Calculated properties

| Crystal | Symmetry | Case | Functional | Remark | Result |
|---|---|---|---|---|---|
| Na2NpO3 | C2/m | - | r²SCAN | - | calculated band gap 1.34 eV |
| orthorhombic Ir2ScYGe4 | Immm | - | r²SCAN | - | nearest neighbours (Ir–Ge) 2.44 Å; nearest neighbours (Sc–Ge) 2.86 Å; nearest neighbours (Y–Ir) 3.14 Å |
| rhombohedral Pt8SrBa3 | R3m | - | r²SCAN | - | reflectance (450 nm) 45 %; reflectance (550 nm) 63 %; reflectance (633 nm) 58 %; reflectance (650 nm) 57 % |
| tetragonal Al4ZnCu3La2 | P-4m2 | - | r²SCAN | - | electrons per atom (filled shells, La 5d) 2.4; band centre from the Fermi level (filled shells, La 5d) -2.01 eV; electrons per atom (filled shells, La 4f) 0.1; band centre from the Fermi level (filled shells, La 4f) -1.61 eV; electrons per atom (filled shells, Cu 3d) 9.7; band centre from the Fermi level (filled shells, Cu 3d) -3.29 eV |
| monoclinic Ag6Ge2O7 | P21 | - | r²SCAN | - | electron density of states mass 0.49 m_e; effective density of conduction states at 300 K 8.5e+18 per cm³; distance to the next conduction band 0.51 eV; hole mass 7.8 m_e; hole density of states mass 6.4 m_e; effective density of valence states at 300 K 4.1e+20 per cm³ |
| tetragonal MnCuRbTe2 | I-4m2 | - | r2SCAN+rVV10 | - | calculated band gap 1.61 eV |
| monoclinic CrCoLiO4 | C2/c | - | r2SCAN+U | - | hole mass (along a) 3.9 m_e; hole mass (along b) 4.1 m_e |
| hexagonal Ni7Ta | P-6m2 | - | r²SCAN | metallic, and in good metals electrons carry most of the heat | bulk over shear modulus 2.71; longitudinal sound speed 5.59 km/s; transverse sound speed 2.78 km/s; mean sound speed 3.12 km/s; Debye temperature 415 K; minimum lattice thermal conductivity 1.2 W/(m K) |
| orthorhombic Al2IrBa | Cmcm | 193Ir Mössbauer spectrum | r²SCAN | - | isomer shift against Ir metal (Ir) 1.19 mm/s |
| monoclinic Fr2Se2O5 | Cm | - | r2SCAN+rVV10 | - | electron effective mass 2.50 m_e |
| tetragonal RuSc2 | I4/mmm | - | r²SCAN | - | interband ε2 (3 eV) 16; interband ε2 (5 eV) 10 |
| triclinic ZnLa3Ge | P-1 | - | r²SCAN | - | electrons per atom (filled shells, Ge 4s) 1.4; band centre from the Fermi level (filled shells, Ge 4s) -7.81 eV; electrons per atom (filled shells, Ge 4p) 2.9; band centre from the Fermi level (filled shells, Ge 4p) -1.66 eV |